ordered Ba2.5Sr1.5Pt in Ibam
functional: r2SCAN
atomic volume: 50.8 Å³ per atom